Computed values

At the r²SCAN level, the (100) surface plane of double perovskite Sr2MgTeO6 in I4/m shows a γ_surf of 1.37 J/m^2. At the r²SCAN level, the (311) surface plane of MgAuZn2 in F-43m (remark: perhaps lowered by a distortion) shows a γ_surf of 0.72 J/m^2. At the r2SCAN+rVV10 level, the (02-21) surface plane of Tl3AsSe3 in R3m shows a γ_surf of 0.33 J/m^2. At the r²SCAN level, the (111) surface plane of YMgB4 in Cmmm shows a γ_surf of 2.07 J/m^2.